Calculated properties

PBEsol+D3 predicts that Ag3PS4 (silver orthothiophosphate) [Pmn2_1] (-1.2% uniaxial strain along [010]) has an electron effective mass of 0.22 m0.
rev-vdW-DF2 predicts that SeO2 (selenious anhydride) [Aea2] has an electron effective mass of 1.25 m0.
TASK gives Pb2TiO4 [I4/mmm] (remark: doubtful) an electron effective mass of 0.74 m0.
r2SCAN+D4 predicts that C11H7N [P2_1] (+2.25% biaxial strain in the (001) plane) has an electron effective mass of 3.41 m0.
PBEsol predicts that Mg3Cd2ZnSe6 [P-4m2] has an electron effective mass of 0.13 m0.
mBJ gives CsIO3 (caesium iodate) [R3m] an electron effective mass of 0.65 m0.
LDA predicts that C7H4BrNSe [P2_1] has an electron effective mass of 2.36 m0.
PBEsol predicts that CaPb2Te3 [I4/mmm] has an electron effective mass of 0.14 m0.
r2SCAN+rVV10 predicts that MgZnPbTiO6 [R3] (on the lattice of MgZnPbMnO6) (remark: doubtful) has an electron effective mass of 0.54 m0.
SG4 predicts that ordered PbMgS0.5Se1.5 [P4mm] (+3% biaxial strain in the (110) plane, other dimensions held) has an electron effective mass of 0.53 m0.
r2SCAN gives gahnite (zinc aluminate) (+0.5% uniaxial strain along [110]) an electron effective mass of 0.37 m0.
PBEsol gives K3Ag2AuAs2 [P21/m] an electron effective mass of 0.22 m0.
v2-sregTM gives Sr4PBiS [I4mm] (at 3 GPa) an electron effective mass of 0.31 m0.
r2SCAN+rVV10 gives PbSnSe2 [P-1] an electron effective mass of 0.23 m0.
r2SCAN predicts that MnTiF6 [R-3] (remark: doubtful) has an electron effective mass of 4.71 m0.
r2SCAN+D3(BJ) predicts that CF2OS [P2_1/c] (-2.25% biaxial strain in the (010) plane) has an electron effective mass of 3.26 m0.
mBJ gives AlBNP [C2/m] (at 15 GPa) an electron effective mass of 0.57 m0.
PBEsol gives fergusonite LaNbO4 [C2/c] (remark: doubtful) an electron effective mass of 1.22 m0.
PBEsol gives NaGaCl3Br [Cm] (Cm order with 44% unlike pairs) an electron effective mass of 0.63 m0.
GLLB-SC predicts that ordered Mg0.5Hg0.25Zn0.25Te [Pm] has an electron effective mass of 0.09 m0.
rVV10 predicts that CH6N4O4 [P21/c] (at 8 GPa) (remark: doubtful) has an electron effective mass of 3.14 m0.
r2SCAN predicts that InGa6P7 [R3m] (remark: doubtful) has an electron effective mass of 0.21 m0.
rev-vdW-DF2 predicts that alpha-germanium(II) selenide (-1.5% uniaxial strain along [010]) has an electron effective mass of 0.22 m0.
TASK predicts that vacancy-ordered double perovskite Rb2SeBr6 (-2.4% uniaxial strain along [111]) (remark: doubtful) has an electron effective mass of 0.56 m0.
MGGAC gives CaVAsO6 [P312] an electron effective mass of 1.18 m0.
PBEsol gives BaCuNiF6 [C2] (remark: doubtful: the gap is so narrow that the bands may be inverted) an electron effective mass of 8.94 m0.
r2SCAN gives ZnIn2GeAs4 [I-42m] (remark: doubtful: the gap is so narrow that the bands may be inverted) an electron effective mass of 0.02 m0.
HSE06 gives CdHfSiO5 [C2/c] an electron effective mass of 0.44 m0.
PBEsol predicts that Rb2AuRhF6 [Fm-3m] (on the lattice of Rb2AgRhF6) has an electron effective mass of 0.68 m0.
PBEsol predicts that ilmenite-type ZnSiO3 [R-3] has an electron effective mass of 0.34 m0.
AM05 gives BaYLiSe3 [P2_1/m] an electron effective mass of 0.45 m0.
r2SCAN+D3(BJ) predicts that SeO2Cl2 [Fdd2] has an electron effective mass of 0.76 m0.